[r²SCAN-D4//ωB97X-D3(BJ)] the gas-phase oxidative addition Pt(PF3)3 + HI → PtHI(PF3)3 (remark: the same calculation in ωB97M-V missed its lab check on activation energies; a lower saddle may exist; part of the path wasn't followed, so the barrier may be higher): relative enthalpy ΔH of the singlet TS at 298 K (separated reactants as zero) = -20.0 kJ mol⁻¹
[BEEF-vdW on rescaled rev-vdW-DF2 geometries] outward diffusion of Si at the Ir(111) surface, 1.7 Si atoms/nm², from its most stable site 2.15 to 4.3 Å deep to that on the surface (remark: not checked against measurements; metastable, as a structure with a displaced host atom lies over 1 eV lower; the saddle leads to a state with a displaced host atom; not the effective barrier, as the route passes a lower minimum that would trap the atom): saddle-point energy relative to the initial site, ZPE not included = 0.04 eV
[r²SCAN+rVV10] SiMe3Cl adsorbed on hydroxylated tetragonal SrTiO3(001), SrO-ended, with 3.3 OH that bridge two Sr and 3.3 lattice OH per nm², coverage 0.83 per nm², reacted: split into SiC3H9 (on O) and Cl (on Sr), 1 Si-Cl bond opened (remark: not checked against measurements; the real surface's reconstruction is left out; the surface is metastable, as it has a lower form; other products may be lower): reactive adsorption energy relative to the gas-phase molecule (negative = exothermic) = -2.41 eV
[HISS] C at an interstitial site near the interface between (0001)-oriented 4H-SiC and its Al2O3 overlayer, 4.0 Å into the amorphous Al2O3 from interface 2, the C face, (000-1), of 4H-SiC against Al2O3, bonded to 1 Al + 2 O at charge +2, bonded to 5 Al at charge -4 (remark: one site in one model; a metastable level in HSE06; the glass itself may hold the carrier; includes a wider rearrangement of the stack; not converged with the cell's size; its depth differs with its charge; the same calculation in HSE06 missed its lab check): trap energy ET − EV for the 0/-1 transition, with EV of 4H-SiC = 3.32 eV
[r²SCAN on HSE06 geometries] rutile SnO2, complex formed by In on the Sn site and In on the Sn site, charge +1, spin 3/2, about C1 symmetry, nucleus: O with 1 Sn at 2.13 Å and 2 In at 2.22 to 2.29 Å, with the most spin (remark: a lower, rearranged state exists; a state with opposed spins is lower; the ground state is unsure; in a test radical the isotropic part was over 25% off the all-electron value): a_iso(¹⁷O) = -33.2 MHz, electron–nuclear dipolar coupling constant T for ¹⁷O (A∥ = A_iso + 2T) = -40.9 MHz
[G0W0@ωB97X-D3(BJ)//ωB97X-D3(BJ)] gaseous SOF2, name: thionyl fluoride: ionisation energy of occupied level 7, counted from the highest, degenerate levels grouped = 19.2 eV
[r2SCAN] Ta2C (P-3m1), O trapped at a vacancy of Ta, O next to 5 Ta and 1 C, host C displaced off the lattice sites: net Bader charge of oxygen = -1.33 e, Bader atomic volume of oxygen = 9.8 Å3
[RPBE ΔSCF on r²SCAN+rVV10 geometries] half-monolayer (2×1) phase of O in triply coordinated sites on Mo(110), C atom (in CH3; bonded to 3 H, and to 3 Mo of the surface) of the adsorbed product of the step InMe3 → InMe2* + Me*, coverage 0.89 per nm² (remark: not checked against measurements; the product may have lower forms): work-function-corrected C 1s BE shift (adsorbate-free surface Φ added) relative to C coordinated to 3 H and one In in trimethylindium (TMI) vapor = -0.54 eV
[r²SCAN ΔSCF on r²SCAN+rVV10 geometries] fluorinated monoclinic HfO2(001) surface with 7.6 bridging F atoms per nm², surface Hf atom (bonded to 4 O and 2 F, and to P of the adsorbate; 1.0 Å below the adsorbate-free surface's top heavy atom) beside intact adsorbed PH3, coverage 0.95 per nm² (remark: its lab check passed, but had no case like this; one of several forms of this termination; the surface is metastable, as it has a lower form; its calibration, in a metal, may not carry over; less sure for a transition metal in a compound): Hf 4f7/2 binding energy (referenced to the vacuum level of the adsorbate-free surface, calibrated to one measured line) = 22.57 eV
[r²SCAN+rVV10] bilayer of H-MoSTe (Te-Mo-S from the bottom) on MoSe2 with its upper layer shifted 7/12 of the cell's long diagonal from AbA AbA stacking, sites lettered from the bottom, anions in capitals, strained to a common lattice, AbA BcB is at 1/3 (remark: not checked against measurements): energy relative to AbA BcB stacking = 2.37 meV per unit cell, vertical distance between the nearest atomic planes of adjacent layers = 3.519 angstrom, potential step (top vacuum minus bottom vacuum) = -1376.5 mV
[r²SCAN with semicore states] amorphous oxide with a metal composition of In:Ga:Zn = 2:1:3, In atom (bonded to 6 O at 2.18 to 2.24 Å), defect-free, quenched sample 4 (remark: such values missed their lab check, which had only other elements; a learned potential made the glass; the sign means little, as η is near 1): ¹¹⁵In quadrupole coupling C_Q (eQV_zz/h) = 143 MHz
[harmonic transition-state theory on RPBE//rev-vdW-DF2] PtF3* dissociation to PtF2* + F* at the (111) surface of platinum: 200 °C forward rate constant, log10(k/s⁻¹) = 0.8, 300 °C forward rate constant, log10(k/s⁻¹) = 2.9, 400 °C forward rate constant, log10(k/s⁻¹) = 4.3, common logarithm of the rate constant of the back reaction in s⁻¹ per site, at 300 °C and unit coverages = 6.2
[PBE0-D3(BJ)//ωB97X-D3(BJ)] gas-phase dissociative electron capture by Pd(OH)[MeC(NMe)2] yielding Pd(OH)⁻ and neutral MeC(NMe)2, Me-amd: N,N'-dimethylacetamidinato (remark: not checked against measurements): thermochemical threshold at 0 K = 1.48 eV
[r²SCAN+rVV10] α-cristobalite SiO2(101) with a single-silanol density of 4.9 nm⁻², band of the O-H stretch of hydrogen-bonded OH bonded to Si (the lower in wavenumber of 2 such; one mode per cell) at the reacting site after the step O-H* + SiMe3(OMe) → O-SiMe2(OMe)* + CH4, 1.6 nm² cell (remark: the product may have lower forms): average length of the bonds undergoing the stretching vibration = 0.980 angstrom, longitudinal interatomic force constant (Cartesian IFC) of the bond = 40.8 eV/Å², hydrogen-bonding distance r(H···O) = 1.79 angstrom
[r2SCAN] NbN (Fm-3m, no. 225), in biaxial tension in (110), equal strains in the plane, free along its normal (remark: in r2SCAN the structure is unstable, or nearly so, even before it's strained): mean in-plane Cauchy stress at a biaxial strain of 32% = 57.3 GPa
[PBEsol on rescaled r²SCAN geometries] MoSi2 (I4/mmm, no. 139), brittle cleavage along a (001) sheet of Sn solutes occupying Si lattice sites, C11b structure, 2.44 Sn per nm² or 1 per 4 primitive cells of the plane, neutral cell, cut between atomic planes 1.33 Å apart, with Si outermost on both sides (remark: not checked against measurements): change in relaxed ideal work of fracture per Sn atom (energy at the new surface minus that in the bulk, negative if embrittling) = -2.48 eV, relaxed (W_sep − W_sep,pure)/W_sep,pure = -18.5 %, Griffith work of fracture after relaxation (both fracture surfaces together) = 4.30 J/m^2
[r²SCAN+rVV10 on rev-vdW-DF2 geometries] pristine Ag(111), ordered monolayer of the thiol C11H25NS (R-SH → RS* + ½ H2, R = 11-aminoundecyl), 5.56 molecules per nm², 2 per cell (remark: not checked against measurements; without the metal adatoms that real thiolates bind): per-molecule reaction energy ΔEr (from the uncoated surface and gaseous reactant, ΔEr < 0 favorable) = -1.79 eV
[PW6B95-D3(BJ)//ωB97X-D3(BJ)] gas-phase formation of InClI2 and HCl from InCl2I and HI by protonolysis (remark: the same calculation in ωB97M-V missed its lab check on activation energies): ΔH‡(298 K) relative to separated reactants on the singlet surface = -17.4 kJ mol⁻¹
[rev-vdW-DF2] the reaction Hf(N(CH3)2)3(NH2)* + H* → Hf(N(CH3)2)2(NH2)* + HN(CH3)2* on Hf/N-terminated HfN(100) (remark: this method missed its lab check; a much lower path may exist): barrier height from the separately adsorbed reactants = 2.31 eV
[r2SCAN] amorphous Ga-Zn oxide (Ga:Zn = 5:1), Ga atom (bonded to 5 O; 3.51 Å from the defect) at an O vacancy (charge 0; the missing O was bonded to 3 Ga; nearest metals Ga at 1.5 Å, Ga at 1.6 Å, Ga at 2.3 Å, Ga at 3.4 Å and Ga at 3.4 Å) (remark: not checked against measurements; a learned potential made the glass; with the core hole its sign may differ): Ga 1s XPS binding energy shift (initial-state approximation) referenced to the mean of all Ga sites in the defect-free film = 0.21 eV, defect-induced initial-state shift in the Ga 1s binding energy of the same atom = 0.15 eV
[harmonic transition-state theory on RPBE//rev-vdW-DF2] CH3C(CH)N* dissociation to CH3CN* and CH* on the mixed Ni/Si termination of NiSi(010) (b < a < c setting) (remark: the barrier may be too low, as DFT didn't follow the whole path): 200 °C forward rate constant, log10(k/s⁻¹) = 0.0, 300 °C forward rate constant, log10(k/s⁻¹) = 2.3, 400 °C forward rate constant, log10(k/s⁻¹) = 3.9, common logarithm of the rate constant of the back reaction in s⁻¹ per site, at 300 °C and unit coverages = 0.3
[transition-state theory on HSE06-D3(BJ)//r²SCAN+rVV10 with a ωB97M-V cluster correction] 4H-SiC(000-1) with an adlayer of H, reaction NH2(g) + H* → NH3(g) (abstraction by a radical) at a surface C atom, 0.98 nm² cell (remark: r2SCAN+rVV10 missed its lab check on barriers): lg(r/s⁻¹) per vacant site for reaction from the gas phase at 1100 °C and 1 Torr = 3.8, lg(r/s⁻¹) per vacant site for reaction from the gas phase at 1350 °C and 1 Torr = 4.0, lg(r/s⁻¹) per vacant site for reaction from the gas phase at 1600 °C and 1 Torr = 4.2
[r²SCAN on HSE06 geometries] zinc-blende GaP (F-43m, no. 216), P on the Ga site, charge +1, spin 1/2, about C3v symmetry, nucleus: Ga with 4 P at 2.34 to 2.39 Å, 6.14 Å from the atom with the most spin, mean of 3 alike (remark: the isotropic part lacks core polarization; in a test radical the isotropic part was over 25% off the all-electron value): A_iso(⁶⁹Ga) = 45.6 MHz, axial hyperfine coupling constant b of ⁶⁹Ga (with A∥ = a + 2b) = 2.51 MHz
[HSE06 ΔSCF on r²SCAN geometries] amorphous In-Ga-Zn oxide (In:Ga:Zn = 3:1:1), O atom (neighbours Ga at 1.85 Å (which has 4 O), In at 2.07 Å (6 O), In at 2.14 Å (6 O)), defect-free, quenched sample 5 (remark: not checked against measurements; a learned potential made the glass): ΔEB(O 1s) with respect to the pristine-film O average = 0.33 eV